Calculations on P on O's site in monoclinic HfO2 (space group P21/c) (on the O site with 3 Hf neighbours at a mean 2.08 Å, net spin 0 μB at charge +7 and 1 μB at charge +6) with DD-r²SCAN (remark: it has rearranged away from the named sites; one charge is never the lowest (negative U); an unsure charge correction; other motions may carry the capture; such barriers missed their lab check, and real ones can be far lower) yield a Marcus electron-capture barrier, q = +7 of 0.19 eV. Calculations on the Ga_Si-Pt_Si associate in Si (total magnetization (μB): 0 for q = +1, 1 for q = 0) with r²SCAN (remark: such barriers missed their lab check, and real ones can be far lower) yield a Marcus electron-capture barrier, q = +1 of 0.40 eV, a classical barrier to hole trapping by the defect in charge state 0, from configuration-coordinate curves of 0.11 eV and a non-radiative hole-capture barrier by Marcus theory, starting from charge state 0 of 0.10 eV.